DFT results

- monoclinic Hf2Se3(001) in Cc, no. 9: r2SCAN surface energy 0.70 J/m2
- VNiB in Pnma: r2SCAN modulus of elasticity in shear 179 GPa, modulus of elasticity 443 GPa
- TbPdTl in P-62m: r2SCAN formation enthalpy -0.74 eV/atom
- orthorhombic Sr2Pb in Pnma, no. 62: HSE06 calculated bandgap 0.26 eV
- monoclinic Ga6Se7 in P21/m, no. 11: r2SCAN+rVV10 D_calc 5.47 g/cc, energy relative to the most stable decomposition products 172 meV/atom, atomisation energy per atom 3.37 eV/atom
- CuGaTeS in Cc: r2SCAN+rVV10 D_calc 5.45 g/cc, energy relative to the most stable decomposition products 37 meV/atom, atomisation energy per atom 3.67 eV/atom
- monoclinic Mg7CdZn16S24 in Pm, no. 6: r2SCANh calculated band-gap energy (incl. SOC) 3.72 eV, D_calc 3.51 g/cc, energy relative to the most stable decomposition products 16 meV/atom
- Zr3Zn3O in Fd-3m, (111) surface: r2SCAN surface energy 1.64 J/m2